NbW3 [Fm-3m], neutral W vacancy (next to 4 Nb and 4 W), 32-atom cell, W-rich by GGA-PBEsol → formation enthalpy 3.79 eV
TlSbO₃ [R3̄, rhombohedral], neutral vacant Tl site, 30-atom supercell, elemental reference states by TM (remark: doubtful: it includes the strain energy of another functional's geometry) → formation enthalpy 2.81 eV
Ga₄Al₄AsSb₇ [P1, triclinic], neutral As-on-Ga antisite defect (site 1 of 4), 32-atom supercell, elemental reference states by PET-OMat-S+D3(BJ) (machine-learned potential) → formation enthalpy 1.35 eV
IrCoNiAl₃ [Amm2, orthorhombic], neutral vacant Co site, 24-atom supercell, elemental reference states by r²SCAN → formation enthalpy 1.01 eV
Rb₃BiF₆ [R3, rhombohedral], neutral vacant Rb site (site 1 of 3), 30-atom supercell, elemental reference states by WC (remark: doubtful: it includes the strain energy of another functional's geometry) → formation enthalpy 5.27 eV
Fe₅Co₂Ni [Pm, monoclinic], neutral Ni-on-Fe antisite defect (next to 1 Co, 5 Fe and 2 Ni), 32-atom supercell, elemental reference states by PET-OMat-S (machine-learned potential) → formation enthalpy 0.04 eV
PtNi5GeSi5 [Pm], neutral Ni vacancy (site 1 of 5), 24-atom cell, from the pure elements by r²SCAN → formation enthalpy 1.85 eV
Hf4NiGe [I422], neutral Hf-on-Ni antisite, 24-atom cell, from the pure elements by r²SCAN → formation enthalpy 1.98 eV
ScTaRuIr [F-43m], neutral Ta vacancy, 32-atom cell, from the pure elements by GGA-PBEsol → formation enthalpy 1.21 eV
VCuAl [I4mm], neutral V vacancy, 27-atom cell, from the pure elements by PET-OMat-S (machine-learned potential) → formation enthalpy 1.72 eV
Rb₂NaNbOF₅ [I4mm, tetragonal], neutral vacant F site (4-fold site), 30-atom supercell, elemental reference states by r2SCAN+D3(BJ) → formation enthalpy 6.42 eV
Ga2Al3N2P3 [P1], neutral Ga vacancy (next to 3 N and 1 P), 30-atom cell, from the pure elements by GGA-PBEsol (remark: doubtful) → formation enthalpy 4.13 eV
AgCu₂ [I4/mmm, tetragonal], neutral vacant Ag site, Cu-rich limit, 27-atom supercell by r2SCAN+D4 → formation enthalpy 1.33 eV
Ga₃Al₅P₄As₄ [R3m, rhombohedral], neutral As-on-Ga antisite defect (next to 1 As and 3 P), 48-atom supercell, elemental reference states by r2SCAN+D3(BJ)-ATM (remark: doubtful: it includes the strain energy of another functional's geometry) → formation enthalpy 2.54 eV
PtAg7 [Fm-3m], neutral N interstitial, 32-atom cell, Pt-rich by HSE (remark: doubtful: it includes the strain energy of another functional's geometry) → formation enthalpy 3.61 eV
InGa₆P₇ [R3, rhombohedral], neutral P-on-Ga antisite defect (site 1 of 2), 28-atom supercell, elemental reference states by PBEsol+D3(BJ) (remark: doubtful: it includes the strain energy of another functional's geometry) → formation enthalpy 2.68 eV